Simulation summary

According to r²SCAN, a (11$\bar{2}$0) slab of Th$_{3}$Fe$_{14}$Be (P$\bar{6}$2m) has a surface energy of 1.85 J/m2.
According to r²SCAN+U, CsFe3W2O11 (P321) has a computed E$_{g}$ (direct) of 2.48 eV.